DFT results

Crystal, Symmetry, Method, DOS(E_F) [per eV per atom]
Ca₅Sn₃, I4/mcm, DFT (r2SCAN), 0.74
La6RuAg2, P21/c, DFT (r2SCAN), 0.94
LaY₂Al₃, P4/mmm, DFT (r2SCAN), 0.39
MnRh₃Zn₂, Cmmm, DFT (r2SCAN), 0.49
ordered MnTe₁.₅Se₀.₅, Pm, r²SCAN+rVV10, 0.41
Ti4Ru3Al, Pmmm, DFT (r2SCAN), 0.40
Y₅Bi₃, P6₃/mcm, r²SCAN+rVV10, 0.61
BaCu4F12, Im-3m, DFT (r2SCAN), 0.099
CaFeAl₄, Pmma, DFT (r2SCAN), 0.29
Ca₂ZnIn₂, C2/m, DFT (r2SCAN), 0.54
Y₃Ni₂Cu, P4/mmm, DFT (r2SCAN), 0.65
BiNi₄O₈, R3̄, r²SCAN+U, 0.057
SrAu₂Si, Cmcm, DFT (r2SCAN), 0.32
Ca4PdPt3, P4/mmm, DFT (r2SCAN), 0.20
CaPtAuGe₂, P4/nmm, DFT (r2SCAN), 0.39
Sc₄SnGeC, Cmcm, DFT (r2SCAN), 0.074